DFT results

| Crystal | Symmetry | Case | Theory | Result | lab value |
|---|---|---|---|---|---|
| trigonal Ca1 Mo1 O6 Se1 | P3, no. 143 | - | r²SCAN+U | density 4.18 g/cm³; energy above competing phases 75 meV/atom | - |
| triclinic Cl2 In1 Tl1 | P-1, no. 2 | - | r²SCAN+rVV10 | net magnetic moment 0.0 μB per atom | - |
| CsReO4 | I41/a | - | r²SCANh | calculated band gap 5.8 eV | - |
| trigonal As1 Cl1 Cu1 | P-3m1, no. 164 | - | r²SCAN+rVV10 | bulk modulus 38 GPa | - |
| PtBS3 | R-3 | - | DFT-r2SCAN | formation energy -0.4 eV per atom | - |
| double perovskite Cs2NaScBr6 | - | - | r²SCAN+rVV10 | volume 33 Å³ per atom | - |
| SrW2P2 | I4/mmm | - | DFT-PBE | density 8.60 g/cm³; cohesive energy 5.53 eV/atom; states at Fermi level 0.53 per eV per atom | - |
| orthorhombic Bi4 Cd1 Cs2 Zn3 | Ibam, no. 72 | - | r²SCAN+rVV10 | net magnetic moment 0.0 μB per atom | - |
| tetragonal Fe1 O6 Ru1 Sr2 | P4/mmm, no. 123 | - | r²SCAN+U | largest atomic moment 3.86 μB; magnetisation 0.00 T; size of the spin polarisation at Fermi level 0.0 %; lead of parallel spins over the best other order -67 meV per magnetic atom | - |
| tetragonal Al8 Ti1 | I4/mmm, no. 139 | - | DFT-PBE | volume 16 Å³ per atom | - |
| Ca2MgC6 | Cmce | - | DFT-HSE06 | calculated least direct gap 2.80 eV | - |
| tetragonal Ba2 Bi1 | I4/mmm, no. 139 | - | DFT-r2SCAN | mean binding energy of F in the voids 6.21 eV per atom; swelling on filling with F 8.7 %; F atoms taken up per formula unit 1; energy above rivals once filled with F 6 meV per atom; mean binding energy of the F that fills it 6.21 eV | - |
| NiMnS2 | R3m | - | DFT-r2SCAN | density 3.96 g/cm³; energy above competing phases 81 meV/atom; cohesive energy 4.17 eV/atom; states at Fermi level 0.42 per eV per atom | - |
| hexagonal Cd1 Hg1 Sr1 | P-6m2, no. 187 | - | DFT-r2SCAN | volume 29 Å³ per atom | - |
| orthorhombic Li1 O2 V1 | Cmcm, no. 63 | - | r²SCAN+U | density 4.07 g/cm³; energy above competing phases 45 meV/atom | Li1 O2 V1 (R-3m): density 4.4 g/cm³ |
| tetragonal Ni9 Sn1 | P4/mmm, no. 123 | double counting: fixed, kelvin: 600 | PBEsol+DMFT at 600 K with a fixed double counting, paramagnetic | paramagnet's gap by DMFT 0.0 eV; mass enhancement by DMFT 2.0; electronic heat capacity coefficient γ by DMFT, per formula unit 124.2 mJ/(mol K²); paramagnet's largest lasting local moment along one axis by DMFT 0.3 μB; largest instantaneous local moment along one axis by DMFT 1.05 μB | - |